Simulation summary

full-Heusler SnPd₂Sc, (110) facet, slab thickness = 9.2 Å | optB88-vdW (remark: doubtful: it includes the strain energy of another functional's geometry) | surface energy σ: 1.23 J/m2